First-principles data

Crystal  Space group  Case  Method  Remark  Principal ²⁹Si hyperfine value (smallest in size) [MHz]  Principal ²⁹Si hyperfine value (middle in size) [MHz]  Principal ²⁹Si hyperfine value (largest in size) [MHz]
4H-SiC  -  titanium replacing silicon next to arsenic replacing silicon, 4H polytype, charge 0, spin 1/2, on the hexagonal site of Si and the quasi-cubic site of Si, about Cs symmetry, nucleus: Si with 4 C at 1.85 to 1.91 Å, 2.96 Å from the atom with the most spin, mean of 2 alike  HSE06  the isotropic part lacks core polarization  -9.77  -10.3  -12.0
diamond cubic Si  Fd-3m  Bi on Si's site next to Se on Si's site, charge 0, spin 1/2, about C3v symmetry, nucleus: Si with 3 Si at 2.33 to 2.34 Å and 1 Se at 2.44 Å, with the most spin, mean of 3 alike  HSE06  probably depends on the cell's size; the isotropic part lacks core polarization  -9.47  -9.62  -44.5
zinc-blende SiGe  F-43m, No. 216  vanadium interstitial defect, an ordered alloy, charge 0, spin 1/2, about C3v symmetry, nucleus: Si with 4 Ge at 2.39 to 2.40 Å, 4.6 Å from the atom with the most spin, mean of 6 alike  HSE06  the ground state is unsure; the isotropic part lacks core polarization  14.0  14.6  15.3